DFT results

La2Hg3Sn3 (space group Pmmm) / r2SCAN+rVV10 / density 9.74 g cm⁻³ / decomposition energy ΔEd (compound minus competing phases) 23 meV atom⁻¹ / cohesive energy 3.22 eV atom⁻¹ / DOS(EF) 0.50 per eV per atom
Cd3Te2Se (space group Cc) / r2SCAN+rVV10 / density 5.74 g cm⁻³ / decomposition energy ΔEd (compound minus competing phases) 7 meV atom⁻¹ / cohesive energy 2.53 eV atom⁻¹